Calculated properties

We ran PBEsol + Landauer transport on cobalt at a Σ3 (112)[1-10] symmetrical tilt grain boundary in face-centered cubic iridium (substituting for Ir, 5.52 solute atoms per nm²) (remark: the same calculation in r2SCAN missed its lab check on pure metals' clean boundaries; the functionals differ widely on the added resistance; what a magnetic solute adds depends strongly on the functional; may not be converged) and found that its solute-induced increase in specific grain boundary resistance is 0.091 fΩ m², its RA is 0.654 fΩ m², its average probability of electron reflection is 56.8 % and its areal Landauer conductance is 0.8690 ×10¹⁵ S/m².

We ran transition-state theory on RPBE with PBEsol's prefactor on Ru/V(110), single adatom at a close-packed step (remark: the same calculation in r2SCAN+rVV10 missed its lab check on barriers; the program warned about an electronic state) and found that its hopping rate per path for step descent at 25 °C is 1.6e-14 s⁻¹, its hopping rate per path for step descent at 100 °C is 2.7e-09 s⁻¹, its hopping rate per path for step descent at 250 °C is 0.0025 s⁻¹ and its hopping rate per path for step descent at 400 °C is 5.1 s⁻¹.

When an O atom (bonded to 1 In and 2 Ga; 2.68 Å from the defect) at an O vacancy holding one H (charge -1; as H on metal; the missing O was bonded to 3 In and 1 Ga; nearest metals Ga at 1.9 Å, In at 2.4 Å, In at 2.6 Å, In at 2.7 Å and In at 3.1 Å) in amorphous In-Ga-O with In:Ga = 1:1 is calculated with DFT (r2SCAN) (remark: such values missed their lab check; a learned potential made the glass; it may ionize in a larger cell; metals trap two of the electrons, and in HSE06 such forms are almost never as stable as charge +1; includes a lasting rearrangement of the glass), the nuclear quadrupole coupling constant C_Q of ¹⁷O is 5.95 MHz and the quadrupole asymmetry parameter η is 0.33.

We ran HSE06-D3(BJ)//r²SCAN+rVV10 with a CCSD(T) cluster correction on the reaction O-SiH2(NHtBu)* + NH2 → O-SiH(NHtBu)* + NH3 (hydrogen abstraction by a radical; following O-H* + SiH2(NHtBu)2 → O-SiH2(NHtBu)* + tBuNH2; the grafted Si is bonded to one O of the surface) on (101) face of α-cristobalite (SiO2) bearing 4.9 single silanols (≡Si–OH) per square nanometre (1.63 nm² cell) (remark: not checked against measurements; no other adsorption site was searched) and found that its initial-state adsorption energy ΔE_ads (negative if energetically favourable) is -0.48 eV.

We ran harmonic transition-state theory on rev-vdW-DF2 on the cleavage of HCOOH* into HCOO* and H* on the (0001) face of ruthenium predosed with 1.9 chd per square nanometre (1.59 nm² cell, chd: 1,3-cyclohexadiene) (remark: this method missed its lab check on clean surfaces' barriers; any barrier to entering the layer is left out) and found that its log10 of the reactive sticking coefficient at 300 °C, neglecting site blocking by the layer is 0.0.

We ran DFT (r2SCAN) on an O atom (bonded to 1 Ga and 3 Zn; 2.98 Å from the defect) at an O vacancy holding two H (charge 0; as two H on metals; the missing O was bonded to 2 Ga and 1 Zn; nearest metals Zn at 1.7 Å, Ga at 2.3 Å, Ga at 2.3 Å, Zn at 3.4 Å and Ga at 3.4 Å) in amorphous Ga-Zn-O with Ga:Zn = 1:2 (remark: such values missed their lab check; a learned potential made the glass) and found that its nuclear quadrupole coupling constant C_Q of ¹⁷O is 2.60 MHz and its quadrupole asymmetry parameter η is 0.29.

When an O atom (bonded to 3 In and 1 Ga; 3.55 Å from the defect) at an O vacancy holding one H (charge -1; as H on metal; the missing O was bonded to 4 In; nearest metals In at 2.0 Å, In at 2.2 Å, In at 2.4 Å, In at 2.6 Å and Ga at 3.4 Å) in amorphous In-Ga-O with In:Ga = 2:1 is calculated with DFT (r2SCAN) (remark: such values missed their lab check; a learned potential made the glass; it may ionize in a larger cell; metals trap two of the electrons, and in HSE06 such forms are almost never as stable as charge +1; includes a lasting rearrangement of the glass), the nuclear quadrupole coupling constant C_Q of ¹⁷O is 2.42 MHz and the quadrupole asymmetry parameter η is 0.85.

When Ta at the coherent interface of Rh(111) with Ru(0001) (one solute atom per 0.75 nm², matched at 1:1 surface cells, rotated by 0°, Ru strained by -0.6% and -0.6%) is calculated with DFT (r2SCAN) (remark: this method missed its lab check; an idealized interface, with no sites tried inside the Ru; the host has moments that may be an artifact; the conductor would break within itself first), the Rice-Wang change in work of separation per solute atom, solute on the Ru fracture surface (negative if embrittling) is 2.57 eV and the change in work of separation per area for cleavage that leaves the solute on ruthenium is 0.55 J m⁻².

When monoclinic HfO2, space group P21/c, with Sr on 3.12% and Nb on 6.25% of cation sites (stress-free, one quasi-random Hf29Nb2SrO64 cell) is calculated with HSE06 on r²SCAN+rVV10 geometries (remark: not checked against measurements), the calculated energy gap (counting any defect levels) is 4.57 eV.

We ran hybrid DFT (HSE06) on the Al–Si complex (Al_Zr–Si_Zr) in m-ZrO2 (charge 0, spin 1/2, about C1 symmetry, nucleus: Zr with 7 O at 2.07 to 2.22 Å, 2.22 Å from the atom with the most spin) (remark: a lower, rearranged state exists; the isotropic part is numerically unsure by about 3 MHz; the isotropic part lacks core polarization) and found that its a_iso(⁹¹Zr) is 11.4 MHz.

When Y on Cd's site in Mg3CdTe4 (P-43m) (an ordered alloy) is calculated with r²SCAN+rVV10, the N_unpaired (q = +1) is 0.0 and the N_unpaired (q = 0) is 1.

When Ag on Te's site in α-TeO2 (P41212) is calculated with r²SCAN with HSE06 band edges (remark: less sure for a partly filled d or f shell; the host's gap may be too narrow), the (+1/-1) thermodynamic transition level above the valence band edge is 1.20 eV, the (+1/-1) thermodynamic transition level below the conduction band edge is 2.96 eV, the (-1/-2) thermodynamic transition level above the valence band edge is 1.50 eV, the (-1/-2) thermodynamic transition level below the conduction band edge is 2.66 eV, the (-2/-3) thermodynamic transition level above the valence band edge is 2.13 eV and the (-2/-3) thermodynamic transition level below the conduction band edge is 2.04 eV.

We ran binary-encounter-Bethe (BEB) theory on Hartree-Fock orbitals with an ωB97M-V threshold on gaseous PH2(NEt2) (name: (diethylamino)phosphine) (remark: not checked against measurements) and found that its electron-impact TICS at 10 eV is 0.638 Å², its electron-impact TICS at 12 eV is 1.45 Å² and its electron-impact TICS at 15 eV is 2.95 Å².

When an O atom (bonded to 2 Ga and 1 Zn; 2.92 Å from the defect) at interstitial H (charge -1; as a hydroxyl; nearest metals Zn at 2.5 Å, Ga at 2.5 Å, Ga at 2.5 Å, Ga at 2.6 Å and Ga at 2.8 Å) in amorphous Ga-Zn-O with Ga:Zn = 5:1 is calculated with LAK on r²SCAN geometries (remark: such values missed their lab check; a learned potential made the glass; metals trap two of the electrons; includes a lasting rearrangement of the glass), the nuclear quadrupole coupling constant C_Q of ¹⁷O is 4.78 MHz.

We ran hybrid DFT (HSE06) on a Co substitutional on Sn (Co_Sn) in rutile SnO2 (net spin 1 μB at charge 0 and 2 μB at charge -1, in a metastable form at charge -1) (remark: a lower electronic state was found; such values missed their lab check) and found that its emission FWHM at 0 K for hole capture in charge state -1 is 0.49 eV.

When a gain peak (mostly the symmetric C-H stretch of CH3 bonded to N; the lower in wavenumber of 2 such) in the infrared difference spectrum (after less before, reacting groups only, field normal to the surface, 20 cm-1 line width) of the step O-H* + Hf(NMe2)4 → O-Hf(NMe2)3* + HNMe2 on Si0.5Ge0.5(100), with OH on each dimer's Si and H on its Ge, on alternate sides of the row (1.2 nm² cell) is calculated with r²SCAN+rVV10 (remark: not checked against measurements; one random arrangement of the alloy; the product may have lower forms), the infrared intensity per cell of a single line as high as the gain peak is 35 km/mol.

When the oxidation of the Si-Si bond in the silicon cluster model SiH2(SiH3)-SiH3 by H2O2 in aqueous solution (6 further explicit waters, etchant at 1 mol/L, multistep oxidation) is calculated with ωB97M-V/SMD//B3LYP-D4 (remark: this method missed its lab check), the gas-phase electronic component of the free-energy barrier at 25 °C is 75.8 kJ/mol, the solvation contribution to the Gibbs free energy of activation (implicit solvent, 25 °C) is -6.5 kJ/mol, the ΔZPE term of the free-energy barrier ΔG‡ at 25 °C is 0.3 kJ/mol, the thermal contribution to the activation enthalpy (excluding zero-point energy) at 25 °C is -1.5 kJ/mol and the entropic barrier −TΔS‡ at 25 °C is 55.2 kJ/mol.

We ran RPBE on rescaled r²SCAN geometries on brittle cleavage parallel to the (101) crystallographic plane of VAl3 (No. 139) (D022 structure, with a stepped cut in a cell of 4.89 × 7.21 Å at 74°) (remark: not checked against measurements; may be of another magnetic state) and found that its work of cleavage into two relaxed surfaces with the energetically most favourable structure found at the r2SCAN level is 3.32 J m⁻².

When Te on Si's site next to interstitial O in diamond cubic Si (Fd-3m) (charge +1, spin 1/2, about Cs symmetry, nucleus: Si with 4 Si at 2.35 to 2.36 Å, 5.75 Å from the atom with the most spin, mean of 2 alike, the lower in isotropic coupling's size of 2 such) is calculated with hybrid DFT (HSE06) (remark: probably depends on the cell's size; the isotropic part lacks core polarization), the ²⁹Si A-tensor principal component of least magnitude is -18.4 MHz, the intermediate-magnitude principal value of the ²⁹Si hyperfine tensor is -18.7 MHz and the largest-magnitude principal value of the ²⁹Si hyperfine tensor is -20.2 MHz.

When the As–vacancy complex (As_N–Va_Ga) in hexagonal GaN (charge -3, atom: Ga with 3 N at 1.97 to 1.98 Å and 1 As at 2.32 Å, 2.3 Å from the defect) is calculated with PBEsol ΔSCF on r²SCAN geometries (remark: such values missed their lab check, which had only other elements), the binding-energy shift of the Ga 2p photoemission peak from its position in the defect-free material is -1.46 eV.

We ran r²SCAN+rVV10//rev-vdW-DF2 on the reaction Cu(P(CH3)3)(acac)* → Cu(acac)* + P(CH3)3* on Al-terminated θ-CuAl2(001) precovered with 5.5 C2H5 per nm² (1.83 nm² cell, acac: acetylacetonate) (remark: the same calculation in rev-vdW-DF2 missed its lab check on clean surfaces' barriers; the surface itself rearranges; an adsorbed state may be short-lived; it may split as it lands; the layer rearranges into a higher form than its reference, and a lower one may exist; a lower path, on which other bonds change too, may exist) and found that its forward barrier Ea,fwd, referenced to the adsorbed reactant is 0.12 eV.

When a Be substitutional on Al (Be_Al) in alpha-Al2O3 (charge +1, spin 1, about C1 symmetry, nucleus: Al with 6 O at 1.83 to 1.99 Å, 1.87 Å from the atom with the most spin) is calculated with DD-PBE0 on HSE06 geometries, the ²⁷Al quadrupolar coupling constant is -2.28 MHz and the integrated spin magnetization in the atom's Voronoi volume is -0.008 electrons.

We ran optB88-vdW on rev-vdW-DF2 geometries on an ordered monolayer of the thiol C6H5F9S (R-SH → RS* + H*, R = 1H,1H,2H,2H-perfluorohexyl, H* on a surface anion) on rutile TiO2, clean (110) surface (2.09 molecules per nm², 2 per cell) (remark: this kind of calculation missed its lab check; sensitive to the slab's thickness; such changes were mostly too negative) and found that its WF shift vs. uncoated substrate (flat-band vacuum-level step) is 0.11 eV.

We ran PBEsol ΔSCF on r²SCAN+rVV10 geometries on a C atom (in C6H17HfN2O; bonded to 3 H and N; one of 2 alike) of the adsorbed product of the step O-Hf(NEtMe)3* + H2O → O-Hf(NEtMe)2(OH)* + HNEtMe (earlier: Hf(NEtMe)4 binds at O-H and loses NEtMe as HNEtMe) on hydroxylated (0001) slab of hexagonal La2O3 (OH coverage: 10.0 nm⁻²) (coverage 0.83 per nm²) (remark: not checked against measurements; one of several forms of this termination; the surface is metastable, as it has a lower form; the product may have lower forms; a little less sure, as it converged slowly) and found that its core-level C 1s binding-energy shift relative to C bonded to 3 H and N in gaseous Hf(NEtMe)4, a mean over 4 such atoms is -1.55 eV.

When vacancy-assisted Ga migration in ScAl (No. 221) (on Al's site, paired with a vacancy of Al) is calculated with PBEsol on r²SCAN geometries (remark: the same calculation in r2SCAN missed its lab check; the whole cell distorts, so it may depend on the cell's size; an upper bound), the diffusion activation energy at constant vacancy concentration is 2.51 eV.

When 2H-MoS2 (P63/mmc) substitutionally doped with chlorine to 5.8×10²⁰ cm⁻³ (1.56% of the sulfur sites) (bulk layered crystal, periodic array of neutral dopants, at the undoped r2SCAN+rVV10 lattice, site symmetry m, no spin-orbit coupling) is calculated with LAK on r²SCAN+rVV10 geometries (remark: not checked against measurements; another form is close in energy, and other methods may prefer it), the energy of the conduction valley at K relative to the band edge in the undoped host is 0.038 eV and the doping-induced change in the separation of the K conduction valley from the CB minimum is 0.025 eV.

When the Li–Mg complex (Li_Zn–Mg_Zn) in InGaZnO4 (No. 10) (Ga and Zn ordered in rows, charge +1, spin 1, about Cs symmetry, nucleus: Li with 4 O at 1.92 to 1.99 Å, part of the defect, 1.99 Å from the atom with the most spin) is calculated with r²SCAN on HSE06 geometries, the ⁷Li isotropic hyperfine coupling constant is -2.90 MHz, the anisotropic ⁷Li hyperfine constant b (A∥ = a + 2b) is 1.04 MHz, the ⁷Li quadrupole coupling constant (QCC) is -0.14 MHz and the integrated spin magnetization in the atom's Voronoi volume is -0.010 electrons.

We ran optB86b-vdW on r²SCAN geometries on vacancy-assisted Re migration in Ti2AlC (No. 194) (on Al's site, paired with a vacancy of Al) (remark: the same calculation in r2SCAN missed its lab check; diffusion in real samples may be far faster) and found that its activation energy of diffusion with equilibrium vacancies, referenced to bulk Al is 3.53 eV.

We ran DD-PBE0 on r²SCAN geometries on an Mg atom dissolved interstitially in amorphous Si4O5N2 (charge +1, Fermi level at mid-gap, mean over cells' lowest sites) (remark: not checked against measurements; a learned potential made the glass) and found that its solution energy referenced to the isolated Mg atom is -1.48 eV.

When a 2-atom Re cluster on graphene (lowest form found, unreacted with the surface) is calculated with DFT (PBEsol) (remark: the same calculation in r2SCAN+rVV10 missed its lab check), the cluster binding energy per atom vs. separated adatoms on the surface (positive = bound) is 2.59 eV and the adatom detachment energy (one atom, final state an isolated adatom) is 5.18 eV.

We ran PBEsol on HSE06 geometries on the Al–Ta complex (Al_Zr–Ta_Hf) in ordered Hf0.5Zr0.5O2 (No. 7) (polar orthorhombic phase, Hf and Zr in alternate (001) planes, charge -1, spin 1/2, about C1 symmetry, nucleus: Hf with 7 O at 2.09 to 2.32 Å, 3.42 Å from the atom with the most spin) and found that its integrated spin magnetization in the atom's Voronoi volume is 0.018 electrons.

When an O atom (neighbours Ga at 1.90 Å (which has 4 O), In at 2.21 Å (5 O), In at 2.21 Å (6 O), In at 2.44 Å (4 O); 3.49 Å from the defect) at an O vacancy holding one H (charge 0; as H on metal; the missing O was bonded to 1 In and 2 Ga; nearest metals Ga at 1.7 Å, In at 2.1 Å, Ga at 2.4 Å, In at 3.0 Å and Ga at 3.6 Å) in amorphous In-Ga-O with In:Ga = 1:2 is calculated with HSE06 on r²SCAN geometries (remark: a learned potential made the glass; it may ionize in a larger cell; this form is never the stable one in HSE06), the s-orbital spin population in the atom's PAW sphere is 0.014 electrons and the p-electron spin moment of the atom within its PAW sphere is 0.072 electrons.